Simulation summary

PET-OMAD-S (machine-learned potential) gives CdZn<sub>5</sub>STe<sub>3</sub>Se<sub>2</sub> (Cm, No. 8) a volume of 25.4 Å³ per atom.